Computed values

Compound & Space group & Case & Method & Remark & Quadrupole coupling eQVzz/h of ²⁷Al [MHz] & Field-gradient asymmetry η & Net spin on the atom (in its Voronoi cell) [electrons] & Net s spin on the atom (in its PAW sphere) [electrons] & Net p spin on the atom (in its PAW sphere) [electrons] & Net d spin on the atom (in its PAW sphere) [electrons] \\
\hline
wurtzite AlN & P63mc & Be on Al's site next to a vacancy of N, charge +1, spin 1/2, about Cs symmetry, nucleus: Al with 3 N at 1.84 to 1.85 Å, with the most spin, mean of 2 alike & HSE06 & - & 21.5 & 0.12 & 0.245 & 0.011 & 0.036 & 0.008 \\
alpha-Al2O3 & R-3c & F on O's site next to Zn on Al's site, charge -1, spin 1/2, about C1 symmetry, nucleus: Al with 6 O at 1.85 to 1.98 Å, 4.71 Å from the atom with the most spin & HSE06 & this charge is never the stable one & 2.13 & 0.36 & 0.009 & 0.005 & 0.003 & 0.001 \\